Calculated properties

Calculations on sphalerite-type AlN with Be and Zr occupying 25% and 25% of the cation sublattice, respectively (stress-free, one quasi-random Al24Be12Zr12N48 cell) with DFT (r2SCAN) (remark: not checked against measurements) yield an energy relative to the rock salt phase of -114.5 meV per formula unit.